Computed values

Formula & Space group & Case & Functional & Result \\
\hline
MgCu8In3 & Cm & - & r²SCAN & cell parameter a 8.588 angstrom; b-axis lattice constant 4.954 angstrom; lattice constant c 8.622 angstrom \\
SnGe2STe2 & Pm & - & r²SCAN & cell parameter a 7.531 angstrom; b-axis lattice constant 4.130 angstrom; lattice constant c 11.03 angstrom \\
LaRuIrAs2 & I-4m2 & - & r²SCAN & cell parameter a 4.098 angstrom; lattice constant c 11.60 angstrom; density 9.924 g cm⁻³; mean distance to the closest neighbouring atom 2.609 angstrom; average distance between As and its 4 nearest neighbours 2.435 angstrom \\
Sc5Ge3 & P63/mcm & Lu substituting for Sc (8-fold site), 1 in 20 & r²SCAN & cell parameter a 7.957 angstrom; lattice constant c 5.936 angstrom; average distance from the impurity site to the 8 nearest atoms 2.922 angstrom; change in average atomic volume 0.811 % \\